| Formula | Symmetry | Theory | Result |
|---|---|---|---|
| tetragonal GaAl4N2P3 | No. 119 | SG4 | arithmetic mean of the Voigt and Reuss shear moduli 55.68 GPa; Hill-averaged Young's modulus 144.0 GPa; elastic stiffness coefficient c11 207.1 GPa; elastic stiffness coefficient c12 70.68 GPa; elastic stiffness coefficient c13 94.53 GPa; elastic stiffness coefficient c33 129.5 GPa |
| orthorhombic Al2AsSbO8 | No. 65 | MACE-MPA-0 (machine-learned potential) | arithmetic mean of the Voigt and Reuss shear moduli 121.0 GPa; Hill-averaged Young's modulus 301.0 GPa; Poisson's ratio (Hill) 0.244; polycrystalline P-wave velocity 8.226 km/s; S-wave velocity of the polycrystalline material 4.789 km/s; Debye temperature Θ_D from the average sound velocity 735.9 K |
| orthorhombic Sc3Zr | No. 25 | PET-OMAD-S (machine-learned potential) | arithmetic mean of the Voigt and Reuss shear moduli 30.51 GPa; Hill-averaged Young's modulus 77.80 GPa; Poisson's ratio (Hill) 0.275; polycrystalline P-wave velocity 4.915 km/s; S-wave velocity of the polycrystalline material 2.738 km/s; Debye temperature Θ_D from the average sound velocity 318.9 K |
| rhombohedral CaAgAl4Ge2 | No. 166 | PET-OMat-S (machine-learned potential) | arithmetic mean of the Voigt and Reuss shear moduli 30.08 GPa; Hill-averaged Young's modulus 77.60 GPa; elastic stiffness coefficient c11 104.7 GPa; elastic stiffness coefficient c12 46.63 GPa; elastic stiffness coefficient c13 38.42 GPa; elastic stiffness coefficient c33 98.16 GPa |
| LuH2Se2Cl | P21/m | PBEsol | arithmetic mean of the Voigt and Reuss shear moduli 7.85 GPa; Hill-averaged Young's modulus 20.72 GPa; Poisson's ratio (Hill) 0.319; polycrystalline P-wave velocity 2.357 km/s; S-wave velocity of the polycrystalline material 1.214 km/s |
| Sc3HfZr2Ni6 | C2/m | PBEsol | arithmetic mean of the Voigt and Reuss shear moduli 41.18 GPa; Hill-averaged Young's modulus 112.3 GPa; Poisson's ratio (Hill) 0.364; polycrystalline P-wave velocity 5.045 km/s; S-wave velocity of the polycrystalline material 2.333 km/s; Debye temperature Θ_D from the average sound velocity 313.8 K |
| trigonal ordered Rb0.5K0.5CdAs | No. 164 | PBEsol | arithmetic mean of the Voigt and Reuss shear moduli 17.88 GPa; Hill-averaged Young's modulus 44.36 GPa; elastic stiffness coefficient c11 83.58 GPa; elastic stiffness coefficient c12 35.31 GPa; elastic stiffness coefficient c13 9.16 GPa; elastic stiffness coefficient c33 28.78 GPa |
| orthorhombic Eu2CdBi2 | No. 36 | PET-OMat-S (machine-learned potential) | arithmetic mean of the Voigt and Reuss shear moduli 16.48 GPa; Hill-averaged Young's modulus 41.39 GPa; Poisson's ratio (Hill) 0.255; polycrystalline P-wave velocity 2.486 km/s; S-wave velocity of the polycrystalline material 1.425 km/s; Debye temperature Θ_D from the average sound velocity 145.3 K |